Calculated properties

Formula	Symmetry	System	Functional	Remark	Result
phosphorus segregated at the Cu(111)∥Al-terminated wz-AlN(0001) coincidence interface	-	one impurity atom per 0.72 nm², near-coincidence match of 13:9 surface cells, in-plane rotation 13.9°, misfit accommodated by straining AlN -2.2% and -2.2%	RPBE	not checked against measurements; an idealized interface, with no sites tried inside the AlN	impurity segregation energy from substitutional solution in bulk copper, energetically most favourable site (negative if bound) -0.73 eV
rhombohedral lanthanum aluminium oxide	-	complex formed by an interstitial H atom and an interstitial H atom, charge +2, atom: Al with 6 O at 1.82 to 2.03 Å, 2.0 Å from the defect	HSE06 ΔSCF on r2SCAN geometries	such values missed their lab check, which had only other elements	Al 2p BE shift vs. pristine crystal 0.50 eV
bixbyite In2O3	Ia-3	Ca on In's site, C2-symmetric In site, charge +1, no free-carrier scattering, 1e20 defects/cm³, 300 K, relaxation-time approximation	r2SCAN + T-matrix and Boltzmann transport	this method missed its lab check on dopants that give free carriers; the defect's scattering is probably a little low	frequency below which phonons carry 50% of the heat 1.3 THz; Λph at 50% cumulative κph 130 nm
coherent epitaxial film of Al0.25Ga0.75N on the (0001) surface of GaN	-	N atom (bonded to 1 H at 1.00 Å and 3 Ga at 1.96 Å; bonded to the added H; 3.9 Å into the GaN from the interface at the Ga face (0001) of GaN) at interstitial H (charge +1; 5.0 Å into the GaN from the interface at the Ga face (0001) of GaN) in a stack	HSE06 ΔSCF	atoms' shifts narrowly missed their lab check; one small model of the interface; the alloy is an ordered stand-in	N 1s XPS peak shift towards higher binding energy from the mean peak position inside defect-free GaN 1.29 eV
amorphous indium zinc oxide with an atomic In:Zn ratio of 1:3	-	Zn atom (bonded to 4 O at 1.91 to 1.99 Å), sample 6, generated by quenching, no defect introduced	r²SCAN	such values missed their lab check; a learned potential made the glass	⁶⁷Zn quadrupolar coupling constant C_Q 22.3 MHz; electric field gradient asymmetry parameter 0.12
step in which adsorbed NH3 and adsorbed F react to give adsorbed NH2 and adsorbed HF on Ir(100)	-	-	rev-vdW-DF2	not checked against measurements	reaction energy E_rxn, non-interacting separate adsorbates 0.11 eV
Cl on O's site in amorphous Ga-Zn oxide (Ga:Zn = 2:1)	-	at an O site originally bonded to Ga at 1.83 Å, Ga at 1.84 Å, Zn at 2.02 Å	HSE06 (relaxed in HSE06)	a learned potential made the glass; not checked against measurements; one site in one model; one of its charges may have a lower form; includes a lasting rearrangement of the glass	transition level (+/-) below Ec -0.14 eV
elemental silicon	-	O at a substitutional site, N↑ − N↓ equivalent to 0 μB at q = 0 and 1 μB at q = -1	DD-r2SCAN + one-dimensional multiphonon theory with HSE06 coupling	it has rearranged away from the named sites; such values missed their lab check badly, and real capture can be far faster	electron capture cross section by direct multiphonon emission at 300 K for the defect in charge state 0 1.4e-15 cm²
β-Si3N4(0001) with 6.0 NH2 and 6.0 NH per nm²	-	reaction N-H* + B(OiPr)3 → N-B(OiPr)2* + iPrOH (first ligand exchange), 1.50 nm² cell	r2SCAN+rVV10	-	highest occupied level of the slab relative to the vacuum level after the reaction and removal of any gaseous product -4.28 eV; lowest unoccupied energy level of the product slab with respect to vacuum, without any gaseous by-product -0.60 eV; Δμz per cell (z outward, surface after the step minus surface before, any gaseous product removed) -0.03 e Å
hydrogenated a-Si containing 10 atomic percent hydrogen (represented by H12Si108)	-	reaction Si-H + HCl → Si-Cl + H2 of one molecule with one Si-H bond, for a typical Si–H bond of 1.5 Å, d(Si–H) = 1.50 Å and d(Si–Si) = 2.33, 2.35, 2.48 Å at the attacked Si, departing H coordinated to 1 Si	transition-state theory on r2SCAN+rVV10	not checked against measurements; a learned potential made the glass; some cells of the glass have a lower form; no tunnelling or back reaction	log10 per-bond rate (s⁻¹, equilibrated with 1 bar of gas, 400 °C) -2.6; log10 per-bond rate (s⁻¹, equilibrated with 1 bar of gas, 900 °C) 1.1
zero-bias junction of FE Hf0.5Zr0.5O2(001) (Pca2_1) with Ti-terminated TiN(111) on both sides	-	8 cation planes, ordered alloy model, TiN in the rock-salt structure strained to fit the film, abrupt interfaces with a single polar domain, P counted from cubic fluorite, 1/2 O taken out for each outermost cation at the top interface, polarized away from the top interface	spin-polarized r2SCAN+rVV10 on geometries relaxed without spin	the same calculation in HSE06 missed its lab check; the film became distorted at an interface	Φn (P pointing toward the interface) 0.40 eV
ordered Hf0.5Zr0.5O2	Pc	substitutional N on the O site, O site, 2 Hf + 1 Zr neighbours at a mean 2.11 Å, net moment 1 μB at charge 0 and 0 μB at charge -1, metastable form at charge -1	HISS	one charge is never the lowest (negative U); such values missed their lab check	Franck–Condon shift dFC in charge state 0, from the geometry of charge state -1 1.35 eV; Huang–Rhys factor for lattice relaxation after the charge-state change -1 → 0, evaluated in charge state 0 36; effective phonon energy at charge 0, 0/-1 configuration coordinate 32 meV; Franck–Condon shift dFC in charge state -1, from the geometry of charge state 0 1.32 eV; Huang–Rhys factor for lattice relaxation after the charge-state change 0 → -1, evaluated in charge state -1 34; effective phonon energy at charge -1, 0/-1 configuration coordinate 34 meV
a-In–Ga–Zn–O with cation ratio In:Ga:Zn = 1:2:1	-	Zn atom (bonded to 4 O; 3.73 Å from the defect) at an O vacancy (charge +2; the missing O was bonded to 2 Ga and 2 Zn; nearest metals Ga at 2.1 Å, Zn at 2.2 Å, Zn at 2.5 Å, Ga at 2.6 Å and Ga at 3.4 Å)	r²SCAN	not checked against measurements; a learned potential made the glass; without the cell's charged background, about 0.2 eV higher per unit of positive charge; with the core hole its sign may differ	initial-state zinc 1s core-electron binding energy minus its mean value in the film without defects 0.45 eV; initial-state Zn 1s core-level binding energy shift relative to the same atom in the defect-free structure 0.03 eV
OH-terminated α-Al2O3(0001) with 15.3 bridging OH nm⁻²	-	band of the bend of OH bonded to two Al (the higher in wavenumber of 2 such; 5 modes per cell) at the reacting site before the step O-H* + RuCp2 → O-Ru(C5H5)* + CpH, slab model with a cell area of 1.4 nm²	GGA-PBEsol	not checked against measurements; rough, from few k-points	IIR per cell (in-plane, x + y) 800 km/mol
amorphous indium zinc oxide with an atomic In:Zn ratio of 5:1	-	O atom (bonded to 4 In; 3.94 Å from the defect) at interstitial H (charge +1; as a hydroxyl; nearest metals Zn at 2.3 Å, In at 2.4 Å, In at 2.4 Å, In at 2.6 Å and In at 3.7 Å)	LAK on r2SCAN geometries	such values missed their lab check; a learned potential made the glass	¹⁷O quadrupolar coupling constant C_Q 1.80 MHz
a single Ag adatom at a B step (with a triangular microfacet) of Zn(0001)	-	-	transition-state theory on PBEsol with r2SCAN+rVV10's prefactor	the same calculation in r2SCAN+rVV10 missed its lab check on barriers	edge-diffusion jump rate per path along the base of the step at 25 °C 1.2e+07 s⁻¹; edge-diffusion jump rate per path along the base of the step at 100 °C 1.3e+08 s⁻¹; edge-diffusion jump rate per path along the base of the step at 250 °C 2e+09 s⁻¹; edge-diffusion jump rate per path along the base of the step at 400 °C 9.2e+09 s⁻¹
hexagonal lanthanum sesquioxide	P-3m1	complex formed by substitutional Zr on the La site and the O vacancy, most stable geometry for each charge state	DD-r2SCAN	not checked against measurements	ΔV_rel (q = +1, EF = EV) -3.5 Å^3; relaxation volume ΔV_rel of the +1 charge state, Fermi energy at the conduction band edge -3.0 Å^3; slope of defect formation energy vs. (001) biaxial tensile strain, charge state +1, Fermi level at VBM 94 meV/%; strain derivative of the defect formation energy for uniaxial stress along [100] (tensile strain positive), charge state +1, EF at the VBM, minimum over defect orientations -7 meV/%; formation energy change per unit tensile strain under [100] uniaxial stress, highest value over orientations, q = +1, EF at the valence band maximum 52 meV/%
adsorbate-free GaN(10-10)	-	ordered monolayer of the phosphonic acid C4H11O3P (R-PO(OH)2 → RPO3H* + H*, R = butyl, H* on a surface anion), packing density 4.06 molecules/nm², 2 per supercell	r2SCAN+rVV10 on rev-vdW-DF2 geometries	not checked against measurements; protons moved, so the layer isn't quite the equation's product	energy of reaction per attached molecule starting from the unfunctionalised substrate and the gas (negative if downhill) -4.89 eV
OH-terminated α-cristobalite SiO2(101) with 4.9 OH nm⁻² as single silanols	-	reaction Al-O-H* + SiMe3(NMe2) → Al-O-SiMe3* + HNMe2 (next cycle's ligand exchange; following O-H* + AlMe3 → O-AlMe2* + CH4 and then O-AlMe2* + H2O → O-AlMe(OH)* + CH4 and then O-AlMe(OH)* + H2O → O-Al(OH)2* + CH4; the grafted Al is bonded to one O and one OH of the surface), computational cell spanning 1.63 nm^2	r2SCAN+rVV10	the starting surface has a lower form	Δμz per cell (z outward, surface after the step minus surface before, any gaseous product removed) -0.26 e Å
gas-phase oxidative addition Ir(C2H4)(acac) + CH3OH → IrH(C2H4)(CH3O)(acac)	-	acac: acetylacetonate	transition-state theory with Eckart tunneling on PW6B95-D3(BJ)//ωB97X-D3(BJ)	the same calculation in ωB97M-V missed its lab check on rates; overstated, as the saddle lies below the reactants; may be far slower at low pressure	common logarithm of the high-pressure limiting rate coefficient in cm³ molecule⁻¹ s⁻¹ at 100 °C -9.5; common logarithm of the high-pressure limiting rate coefficient in cm³ molecule⁻¹ s⁻¹ at 200 °C -10.3; common logarithm of the high-pressure limiting rate coefficient in cm³ molecule⁻¹ s⁻¹ at 300 °C -11.0; common logarithm of the high-pressure limiting rate coefficient in cm³ molecule⁻¹ s⁻¹ at 400 °C -11.5
non-crystalline Ga2O3	-	Ga atom (bonded to 4 O; 3.33 Å from the defect) at an O vacancy holding two H (charge 0; as two H on metals; the missing O was bonded to 3 Ga; nearest metals Ga at 1.8 Å, Ga at 1.9 Å, Ga at 2.0 Å, Ga at 2.8 Å and Ga at 3.2 Å)	r²SCAN	such values missed their lab check; a learned potential made the glass	nuclear quadrupole coupling constant C_Q of ⁷¹Ga -14.7 MHz; electric field gradient asymmetry parameter 0.47
Ni at the Σ9 (114)[1-10] symmetric tilt grain boundary in bcc W	-	substituting for W, 2.35 solute atoms per nm²	PBEsol + Landauer transport	the same calculation in r2SCAN missed its lab check on pure metals' clean boundaries; the functionals differ widely on the added resistance; may not be converged	increase in resistance-area product over the clean boundary 0.1 fΩ m²; resistance–area product (RA) 1.32 fΩ m²; average electron reflection coefficient 55.7 %; conductance per area from the Landauer formula 0.4218 ×10¹⁵ S/m²
4H-carborundum	-	complex formed by substitutional Mg on the Si site and a C self-interstitial, 4H polytype, charge +1, spin 1/2, on the quasi-cubic site of Si, about Cs symmetry, nucleus: C with 3 C at 1.52 to 1.66 Å and 1 Mg at 1.91 Å, part of the defect and with the most spin	r2SCAN on HSE06 geometries	in a test radical the isotropic part was over 25% off the all-electron value	isotropic ¹³C hyperfine coupling constant 227 MHz; b(¹³C) (where A∥ = a + 2b) 58.3 MHz
B replacing one Si atom near the interface of the Si4O5N2/Si(001) stack after H addition	-	depth in Si = 7.7 Å, relative to interface 1	HSE	one site in one model; the passivant doesn't stay bonded at the defect	net spin moment, q = -2 0.00 μ_B